First-principles data

Q: What does TASK give for a near-interface Ge dangling-bond defect backed by one Ge and two O in GeO2 on Ge(001) (model 2) (1.2 Å into the amorphous GeO2 from interface 1) (remark: one site in one model; a metastable level in HSE06; the same calculation in HSE06 missed its lab check)?
A: The E(+1/0) − EV, with EV of Ge is 0.18 eV and the E(0/-1) − EV, with EV of Ge is 0.26 eV.

Task: estimate the TASK result for N≡Ge3 in place of •Ge≡Ge3 near the (001) Ge/Al2O3 interface (0.5 Å into the Ge from interface 2, the lower (001) face of Ge against Al2O3) (remark: one site in one model; one charge is only metastable; the same calculation in HSE06 missed its lab check).
Answer: E(-1/-2) − EV, with EV of Ge 0.74 eV